formula; symmetry; system; functional; remark; log10 diffusivity (m²/s, T = 100 °C); log10 diffusivity (m²/s, T = 400 °C); log10 diffusivity (m²/s, T = 800 °C); activation energy for diffusion from the Arrhenius slope at 400 °C [eV]; base-10 logarithm of the Arrhenius prefactor for diffusion in m²/s at 400 °C
ZrB2; P6/mmm; C migration by the interstitial mechanism, on the way C takes a site of B and pushes that atom out, in the fastest direction, within the (001) plane; r2SCAN + harmonic transition-state theory; "not checked against measurements; most of the impurity would be trapped at vacancies, so a measured diffusivity would be lower"; -23.6; -15.8; -12.1; 1.31; -6.0